| formula | symmetry | method | result |
|---|---|---|---|
| monoclinic PuAg2Na2Se4 | C2/m, monoclinic | r²SCAN | electron effective mass along the b axis 3.3 m_e |
| MgVP4O12 | C2/c | r2SCAN+U | me* (15° from a*) 0.50 m_e; electron effective mass along the b axis 0.52 m_e; electron effective mass at 15° from the c axis 0.58 m_e |